C₂H₄* → CH₂CH* + H* on Ru(0001) / r²SCAN+rVV10//rev-vdW-DF2 (remark: not checked against measurements) / reaction energy with each species adsorbed separately -0.35 eV
the reaction H2* + Cl* → HCl* + H* on Al/Co-terminated CoAl(110) / rev-vdW-DF2 (remark: not checked against measurements) / reaction energy with each species adsorbed separately 0.59 eV